r2SCAN meta-GGA gives an O atom (bonded to 3 Ga; 2.50 Å from the defect) at an O vacancy holding one H (charge +1; as H on metal; the missing O was bonded to 1 In and 2 Ga; nearest metals Ga at 1.8 Å, In at 2.0 Å, Ga at 2.7 Å, Ga at 3.0 Å and In at 3.2 Å) in amorphous In-Ga oxide (In:Ga = 1:1) (remark: such values missed their lab check; a learned potential made the glass) a C_Q (e²qQ/h) of ¹⁷O of 4.89 MHz and a ηQ of 0.48.

scalar-relativistic r2SCAN predicts that an isolated Ti⁰–La⁰ atom pair (in the lowest electronic state located) has a highest occupied molecular orbital (HOMO) energy at r = 0.7 Å of -3.31 eV, a highest occupied molecular orbital (HOMO) energy at r = 0.8 Å of -3.03 eV, a highest occupied molecular orbital (HOMO) energy at r = 0.9 Å of -3.04 eV, a highest occupied molecular orbital (HOMO) energy at r = 1 Å of -3.72 eV, a highest occupied molecular orbital (HOMO) energy at r = 1.1 Å of -3.78 eV and a highest occupied molecular orbital (HOMO) energy at r = 1.2 Å of -3.47 eV.

HSE06 hybrid DFT gives Ta_i in baddeleyite-type HfO2 (charge +2, spin 1/2, about C1 symmetry, nucleus: O with 4 Hf at 2.15 to 2.46 Å, 1 Ta at 2.39 Å and 1 O at 2.41 Å, 2.39 Å from the atom with the most spin) a ¹⁷O A-tensor eigenvalue of smallest magnitude of -10.1 MHz, a ¹⁷O HFC principal value Aii (second largest in magnitude) of -10.8 MHz, a principal component of A(¹⁷O) with the largest absolute value of -13.0 MHz and a core contribution to the ¹⁷O Fermi contact term of -0.07 MHz.

r2SCAN on r2SCAN+rVV10 geometries predicts that an O atom (in CH3O3S, which has no bond to the surface; bonded to S; accepting 2 H bonds from O) of reacted MeSO3H (split into CH3O3S (with no bond to the surface) and H (on O)) on hydroxylated α-Al2O3(0001), with 15.3 bridging OH per nm² (coverage 0.73 per nm²) (remark: other products may be lower) has a Q_Bader of O (ground state) of -1.37 e, a Bader charge on core-ionised O, counting the hole's positive charge of -0.77 e and a number of electrons gained by the adsorbate on core-hole formation from Bader analysis, which overestimates the charge transfer of 0.12.

r2SCAN+rVV10 gives Zr substitutional at the Hf site of freestanding single-layer 1T-HfS2 (remark: not checked against measurements) a formation energy when neutral (from hcp Zr and hcp Hf) of 0.03 eV.

rev-vdW-DF2 predicts that a layer of NH adsorbed on the (001) face of beta-Mo2N terminated by both molybdenum and nitrogen (slab area 1.08 × 10⁻¹⁴ cm² per cell) (remark: not checked against measurements; the surface itself rearranges; at best metastable in rev-vdW-DF2) has an integral formation energy per adsorbate at 13.0 nm⁻², NH3(g)/H2(g) references of 0.25 eV.

r2SCAN+rVV10 gives a freestanding ZrO2 membrane with (011) faces and 8 cation layers, derived from the polar oIII polymorph (Pca2_1) (polar c axis, 38 Å² surface cell with 4 H2O adsorbed per face and 1 H⁺ moved from the P+ face to the P− face) (remark: the same calculation in HSE06 missed its lab check; some molecules are loosely bound and turn easily; sensitive to the arrangement of H; the k-mesh can miss a band edge) an ionisation energy I from bulk Ev at the surface with positive bound charge of 7.06 eV and an ionisation potential from the bulk valence band maximum at the negatively polarised face of 6.12 eV.

transition-state theory on rev-vdW-DF2//r2SCAN+rVV10 gives methoxo(methyl)bis(methylcyclopentadienyl)hafnium adsorbed on a full inhibitor layer of acetic acid (bound by AcOH → C2H3O2* + ½ H2; 6.7 per nm²) on clean (111) facet of Cu (1.48 nm² surface unit cell, gas-phase pressure of 10 Pa) (remark: not checked against measurements; with estimated vibrations) a log10(θ) at adsorption-desorption equilibrium for the intact molecule, 250 °C, reactions ignored of -10.8.

ωB97M-V/SMD//B3LYP-D4 predicts that aqueous Hf–O hydrolysis (cluster: Hf(OH)3-OHf(OH)3, model for: HfO2, reagent: H2O, assisting species: NH3) (explicit solvation by 3 extra waters, 1 molar etchant, hydrolytic mechanism) (remark: this method missed its lab check; includes the metal's uptake of water; the metal may hold too few waters; forms with a further bridge, which can be much lower, were left out) has an E_elec(RC) rel. to isolated reactants of -208.3 kJ/mol, an electronic energy of the Hf–O bond-breaking TS with respect to the isolated reactants of -149.7 kJ/mol and an Eel(product complex) − Eel(separated reactants) of -155.1 kJ/mol.

B2GP-PLYP-D3(BJ)//ωB97X-D3(BJ) gives the gas-phase dissociative electron attachment e⁻ + Al(vinyl)2 → Al(vinyl) + C2H3⁻ (remark: not checked against measurements) a thermochemical threshold at 0 K of 1.69 eV.

r2SCAN+rVV10 predicts that In-Nb co-doped Pbcn HfO2 (6.25 cat.% In, 6.25 cat.% Nb) (zero pressure, one Hf28In2Nb2O64 SQS) has a Bader charge of In (average) of 2.04 e, a Bader charge of Hf (average) of 2.74 e, a Bader charge of Nb (average) of 2.90 e and a Bader charge of O (average) of -1.35 e.

harmonic transition-state theory on RPBE//rev-vdW-DF2 predicts that *PF3 → *PF2 + *F over Ru(0001) has a 200 °C forward rate constant, log10(k/s⁻¹) of 1.5, a 300 °C forward rate constant, log10(k/s⁻¹) of 3.5, a 400 °C forward rate constant, log10(k/s⁻¹) of 4.9, a log₁₀(k_−1/s⁻¹), reverse step, per site with θ = 1 for each reacting adsorbate, T = 300 °C of 4.1 and a log10 of the fraction of gas-phase collisions with the surface that lead to reaction at 300 °C of -3.1.

HSE06 hybrid DFT gives Sn replacing Ga, plus added H, near the interface of an amorphous Al2O3 layer on amorphous InGa3Zn2O8 (6.3 Å from interface 1 on the amorphous InGa3Zn2O8 side) (remark: one site in one model; this method missed its lab check) an A_iso(119Sn) of the atom with the highest spin population, q = +1 of -10514.0 MHz.

DFT (PBEsol) predicts that zinc blende Al0.83Sc0.17N with O on 12.5% of the anion sites and compensating vacancies on 4.17% of the cation sites (stress-free, one quasi-random Al38Sc8N42O6 cell) (remark: not checked against measurements) has a ΔE vs. wurtzite (B4) of 66.0 meV per formula unit.

DD-PBE0 on HSE06 geometries predicts that the B_Si–Va_Si pair in zinc-blende SiGe (an ordered alloy, charge -1, spin 1, about Cs symmetry, nucleus: Ge with 3 Si at 2.42 to 2.43 Å, 3.54 Å from the atom with the most spin, mean of 2 alike) has a Voronoi spin population of the atom of 0.285 electrons.

HSE06 on r2SCAN geometries gives an O atom (bonded to 2 In and 2 Zn; 3.79 Å from the defect) at interstitial H (charge +1; as a hydroxyl; nearest metals In at 2.5 Å, Zn at 2.5 Å, Zn at 2.5 Å, Ga at 2.9 Å and In at 3.2 Å) in amorphous indium gallium zinc oxide with an atomic ratio of In:Ga:Zn = 1:1:2 (remark: such values missed their lab check; a learned potential made the glass) a C_Q (e²qQ/h) of ¹⁷O of 2.49 MHz.

r2SCAN meta-GGA gives a free-standing (110) nanofilm (thickness 0.67 nm) of Mo (Im-3m) (3 layers of atoms, upper face decorated with ordered chlorine adatoms (7.1 nm⁻²), J ∥ [001], T = 300 K) (remark: not checked against measurements; the adsorbed atoms are so close that they probably repel and overlap) a G_ball/W of 9.11 G₀/nm, a conductance per unit cross-section in the ballistic limit of 1.06 ×10¹⁵ S/m², a ballistic conductance per unit area relative to bulk of 0.857, a CRTA conductivity divided by the bulk value at identical τ of 0.537 and a ballistic conductance ratio G/G_clean (same crystallographic direction) of 0.711.

r2SCAN-D4//ωB97X-D3(BJ) gives gaseous LaI2 (name: lanthanum diiodide) (remark: not checked against measurements; probably a little low, as the bonds to iodine come out too short) a vertical first electron affinity of 1.22 eV and an anion VDE of 1.55 eV.

HSE06-D3//r2SCAN+rVV10 gives Al(NMe2)3 adsorbed on β-Si3N4(0001) with 6.0 NH2 and 6.0 NH per nm² (coverage 0.67 per nm², intact) (remark: not checked against measurements; counts from the monomer, though the vapour can be largely dimers) an adsorption energy, negative when adsorption is favourable of -1.46 eV.

LAK on r2SCAN geometries predicts that an O atom (bonded to 2 In and 2 Ga; 3.38 Å from the defect) at interstitial H (charge -1; as a hydroxyl; nearest metals Zn at 2.7 Å, In at 2.7 Å, Ga at 3.0 Å, Ga at 3.1 Å and In at 3.2 Å) in InGaZnO4 (amorphous, low density, 5.24 g/cm³) (remark: such values missed their lab check; a learned potential made the glass; metals trap two of the electrons, and in HSE06 such forms are almost never as stable as charge +1; includes a lasting rearrangement of the glass) has a C_Q (e²qQ/h) of ¹⁷O of 3.09 MHz.

LAK ΔSCF on r2SCAN geometries predicts that a Zn atom (with a share of the trapped electrons; neighbours O at 1.96 and 2.07 Å; nearest metal Zn at 2.41 Å; 3.46 Å from the defect) at interstitial H (charge -1; as a hydroxyl; nearest metals Zn at 2.5 Å, Zn at 2.5 Å, Zn at 2.6 Å, Zn at 2.6 Å and Zn at 3.1 Å) in amorphous Ga-Zn oxide (Ga:Zn = 1:5) (remark: not checked against measurements; a learned potential made the glass; metals trap two of the electrons, and in HSE06 such forms are almost never as stable as charge +1; includes a lasting rearrangement of the glass; without the cell's charged background, about 0.2 eV higher per unit of positive charge) has a ΔEB(Zn 2p) with respect to the pristine-film Zn average of 0.23 eV.

r2SCAN meta-GGA gives H_i near the SiO2/Si0.75Ge0.25(001) interface, Si0.75Ge0.25 strained to Si (8.3 Å deep in Si0.75Ge0.25 (interface 1), coordination 1 Ge + 1 Si in charge state +1, 1 Si in charge state -1) (remark: one site in one model; the same calculation in HSE06 missed its lab check) a thermodynamic charge transition level ε(+1/-1) referenced to the Si0.75Ge0.25 valence band maximum of 0.25 eV.

B2GP-PLYP-D3(BJ)//ωB97X-D3(BJ) gives the dipolar dissociation (DD) channel e⁻ + RuH(CO)4 → H⁻ + [Ru(CO)4]⁺ + e⁻ (gas phase) (remark: not checked against measurements) a thermochemical threshold at 0 K of 9.40 eV.

r2SCAN+rVV10 predicts that one Fe atom on free-standing monolayer 1H-MoSe2 with one Se vacancy in the upper face (remark: not checked against measurements) has an out-of-plane diffusion barrier across the sheet from the top side, from the landing site of 2.61 eV and a penetration barrier from below, relative to the landing site of 0.63 eV.